| crystal | symmetry | system | theory | remark | electron affinity [eV] | observed |
|---|---|---|---|---|---|---|
| (010) monoclinic ZnHg2SSe2 surface | Cm | 4.2-Å-thick slab | DFT-PBE | - | 4.14 | - |
| (10-10) wurtzite BeO surface | - | 7.0-Å-thick slab | DFT-PBE | - | 1.43 | BeO (P63mc): electron affinity 1.5 eV |
| (100) tetragonal Hg3S2Se surface | I-4m2 | 6.3-Å-thick slab | DFT-PBEsol | - | 4.69 | - |
| Pt4Se5S3 | - | nanosheet | rSCAN | doubtful | 4.46 | - |
| (11-20) rhombohedral SnSi3 surface | R3m | 6.1-Å-thick slab passivated with hydrogen | DFT-PBE | - | 3.39 | - |
| ZnSe | - | (10-10)-oriented film, ca. 10 Å thick, outermost selenium exchanged for oxygen | DFT-PBEsol | - | 4.48 | - |
| (001) wolframite-type TaScO4 surface | P2/c | 5.1-Å-thick slab | DFT-PBEsol | - | 3.95 | - |
| (100) tetragonal AlKF4 surface | I-4m2 | 11.0-Å-thick slab | DFT-PBEsol | - | 2.48 | - |